Calculations on a pair of substitutional Cl and F atoms on the Cu sublattice of Cu (space group Fm3̄m) (108-site supercell, 4.86 Å apart, on lattice sites 4.37 Å apart, sharing no host neighbours) with r2SCAN yield a change in total relaxation volume on association of the two defects of 0.3 Å³, a largest shift in position of any host atom of 0.10 Å, a Bader charge on Cl of -0.61 e, a closest Cl-Cu contact of 2.50 Å, an offset Δr(Cl) from the lattice site of 0.18 Å and a Bader charge on F of -0.75 e.